Within DFT-r2SCAN, Be2CdZn2Te5 (I-4m2) is found to have a lowest optical phonon at the zone centre (negative if imaginary) of 34.36 cm⁻¹, a mean electronic relative permittivity of 7.439 and a long-wavelength refractive index (mean over directions) of 2.728.

Within PET-OMAD-S (machine-learned potential), Be2Zn2SeS3 (C2) is found to have a lowest optical phonon at the zone centre (negative if imaginary) of 103.8 cm⁻¹.

MgCu2GeTe3Se (Cm) (on the lattice of MgCu2SiTe3Se) was studied in DFT-PBEsol, where its lowest optical phonon at the zone centre (negative if imaginary) equals 37.90 cm⁻¹.

In2Ga2AsSbP2 (Pm) was studied in PET-OMAD-S (machine-learned potential), where its lowest optical phonon at the zone centre (negative if imaginary) equals 42.88 cm⁻¹.

Within DFT-HSE06, PtZn2Si (P63/mmc) is found to have a lowest optical phonon at the zone centre (negative if imaginary) of 55.08 cm⁻¹.

CuO (P42/mmc) (-2.4% uniaxial strain along [100]) was studied in DFT-r2SCAN, where its lowest optical phonon at the zone centre (negative if imaginary) equals 173.2 cm⁻¹.

Sb2AlP2As (P-3m1) was studied in DFT-HSE06, where its lowest optical phonon at the zone centre (negative if imaginary) equals -119.2 cm⁻¹.

chalcopyrite MgSiN2 was studied in HISS, where its lowest optical phonon at the zone centre (negative if imaginary) equals 307.0 cm⁻¹.